We ran GW (G0W0 from HSE06) on LaDy$_{5}$Al$_{6}$O$_{18}$ in No. 26 (start: HSE06) (remark: 4f levels left out) and found that its calculated bandgap energy is 8.08 eV. When Sr16PdSn7O32 in P2/m is calculated with r2SCANh, the formation energy per atom is -2.56 eV atom⁻¹. When La$_{2}$Hf$_{3}$N$_{6}$ in No. 12 is calculated with r²SCAN, the calculated minimum direct energy gap is 1.19 eV. When BaAg$_{2}$O$_{4}$ in No. 88 (elements: metals) is calculated with r²SCAN, the minimum site-exchange energy of two unlike atoms is 4.55 eV. When eta8-Cu$_{5}$Sn$_{4}$ is calculated with r²SCAN, the ρ$_{calc}$ is 8.38 g/cm^3, the formation energy ΔE$_{cp}$ relative to the most competing phases is 23 meV per atom, the cohesive energy is 3.59 eV atom⁻¹ and the DOS at the Fermi level is 0.32 per eV per atom. We ran r²SCAN on the (331) surface of MnCo2As in Fm-3m and found that its E$_{vac}$ − E$_{F}$ is 4.46 eV. When a $\mathrm{Ge_{Al}}$ center in Al$_{2}$OTe$_{2}$ in No. 164 is calculated with the study of a defect in HSE06 (with r2SCAN+rVV10's lattice and size correction), the E$_{C}$ − E$_{D}$ for Ge (HSE06) is 1.52 eV, the acceptor transition level of the defect above the valence band maximum (HSE06) is 2.12 eV and the deepest defect transition level measured from the nearer of the VBM and CBM (HSE06) is 1.52 eV. We ran r²SCAN on a (110)-oriented surface of K$_{2}$SrBr$_{4}$ in No. 55 and found that its ionisation energy is 5.87 eV.